Computed values

Ta diffusion along the [1$\bar{1}$00] symmetric tilt boundary with a (11$\bar{2}$3) boundary plane in hcp Ru by RPBE (remark: the same calculation in r2SCAN missed its lab check; may depend on the cell's width) → migration barrier of the Ta interstitial or interstitialcy (along [1-100]) 1.49 eV, migration barrier of the Ta interstitial or interstitialcy (along [11-2-2]) 1.49 eV